Simulation summary

1. a-InGaZnO4 (cooling rate 270 K/ps), Zn atom (bonded to 4 O; 3.89 Å from the defect) at an O vacancy holding two H (charge 0; as two H on metals; the missing O was bonded to 1 In, 1 Ga and 2 Zn; nearest metals Ga at 1.8 Å, Zn at 2.0 Å, In at 2.2 Å, Zn at 2.3 Å and In at 3.6 Å): LAK on r2SCAN geometries (remark: such values missed their lab check; a learned potential made the glass) C_Q(⁶⁷Zn) 25.0 MHz